Computed values

cubic HfCo4Ag (F-43m), neutral Ag antisite on the Hf site (Ag_Hf), simulation box of 24 atoms by r²SCAN → average outward displacement of the defect's nearest neighbors -0.005 Å, largest displacement of a host atom 0.021 Å
tetragonal TiNi2Cu (P4/mmm), neutral Cu antisite on the Ni site (Cu_Ni), supercell size: 32 atoms, reference: pure elements by GGA-PBEsol → energy of formation 0.63 eV
monoclinic MgZr2 (C2/m), substitutional Sc on the Zr site (Sc_Zr), 1 of 24 replaced by r²SCAN → substitution energy E_sub -0.23 eV
monoclinic Ni2Cu(001) surface (C2/c), 4.0 Å thick by HSEsol (remark: doubtful: the cells may be in different spin or electronic states, so their differences needn't come from the stated change) → average DOS within approximately ±0.2 eV of the Fermi level 0.292 states/eV per atom, spin polarization ratio near the Fermi energy -17.37 %, max. atomic spin moment ms 0.977 Bohr magnetons